{"formula": "orthorhombic Nb₂S₂IBr", "sg": "Imm2, #44", "xc": "r2SCAN+rVV10", "average volume per atom [Å³ per atom]": 23.9}
{"formula": "tetragonal Cs₃In₄Sb₄", "sg": "I4/mmm, #139", "xc": "r2SCAN+rVV10", "magnetic moment per atom [μB per atom]": 0.00}
{"formula": "Cr₂AlC MAX phase", "xc": "r2SCAN", "ρ [g/cm3]": 5.27, "crystal binding energy relative to isolated atoms [eV atom⁻¹]": 4.68, "D(EF) [per eV per atom]": 0.435, "experiment": "density = 5.24 g/cm³ (theoretical density from lattice parameters)"}
{"formula": "Sc2MoC2N", "sg": "P63/mmc", "xc": "anisotropic Eliashberg theory in PBEsol", "anisotropic Eliashberg Tc [K]": 35.6}